Simulation summary

tetragonal (P42/nmc) ZrO2 with Y on 6.25% of the cation sites and Mo on 3.12% of the cation sites, stress-free, one quasi-random Zr29Y2MoO64 cell / HSE06 on r2SCAN+rVV10 geometries (remark: the same calculation in r2SCAN+rVV10 missed its lab check) / energy difference from the polar Pca2_1 phase, E − E(Pca2_1): 2.0 meV per formula unit
HfO2 with the monoclinic P21/c structure and dual cation substitution by Sc (12.5%) and W (6.25%), stress-free, one quasi-random Hf26Sc4W2O64 cell / DFT-LDA (remark: not checked against measurements) / energy difference from the polar Pca2_1 phase, E − E(Pca2_1): -60.4 meV per formula unit